| crystal | space group | system | measured | theory | remark | result |
|---|---|---|---|---|---|---|
| Ta₂WC₃ | I4/mmm | - | - | MACE-MPA-0 (machine-learned potential) | - | atomic volume 10.9 Å3/atom |
| ordered La₂FeAl₀.₅Ga₀.₅C | I4/mmm | - | - | PBEsol | - | ΔE_f -0.21 eV atom⁻¹ |
| sigma-dinickel diphosphate | - | neutral V_Ni center, calculated in a cell of 44 atoms | - | HSE06 | not the ground state | calculated ε(lowest unoccupied) − ε(highest occupied) 0.478 eV; net spin magnetic moment per cell 16 μ_B; largest atomic spin magnetic moment 2.171 μ_B |
| MgScCu₂ | Fm3̄m | - | - | PBEsol | - | density of states N(E) averaged over approximately E_F ± 0.4 eV 0.640 states/eV per atom |
| zinc telluride | R3̄m | 2D form, 3 layers thick | ZnTe (phase not stated): ionisation energy = 5.76 eV (photothreshold) | HISS | - | ionisation energy 5.82 eV |
| Mn₃Co₂Pt₂Ni₅ | Pm | Ag_Pt center (next to 4 Co, 4 Mn, 2 Ni and 2 Pt), on 1 of 4 sublattice sites | - | PBEsol | - | a-axis length 5.139 angstrom; cell parameter along the b axis 3.545 angstrom; lattice constant c 8.091 angstrom; ⟨d_NN⟩ (dopant site, 12-fold coordination) 2.612 angstrom; volumetric strain based on volume per atom 0.841 % |
| MgCo3Al2 | P4/mmm | (110) surface, 4.0 Å film | - | PBEsol | - | electron work function 4.09 eV |
| Fr₂KYBr₆ | Fm3̄m | neutral Y_K center, calculated in a cell of 40 atoms | - | SOGGA | doubtful: the moment doesn't fit the electron count, so bands are partly filled on this k-mesh | net spin magnetic moment per cell 1.755 μ_B; largest atomic spin magnetic moment 0.574 μ_B |
| lanthanum pyrosilicate | C2/m | (110) slab, 5.7 Å thick film | - | HSE06 | - | CBM depth below vacuum 1.28 eV |
| SrCa3Ag2Pd2 | P-4m2 | - | - | r²SCAN | - | density of states N(E) averaged over approximately E_F ± 0.4 eV 0.463 states/eV per atom |
| SnS | Amm2 | Al substituting for Sn (4-fold site), 16.7% Al | - | LDA | doubtful: the cells may differ in a second way, such as a distortion that only some of them made, so their differences needn't come from the stated change | density of states N(E) averaged over approximately E_F ± 0.4 eV 0.213 states/eV per atom |
| Ni₂Si₃ | P6₃/mmc | Al_Ni center, on 1 of 12 sublattice sites | - | r2SCAN+rVV10 | - | substitution energy E_sub 1.86 eV |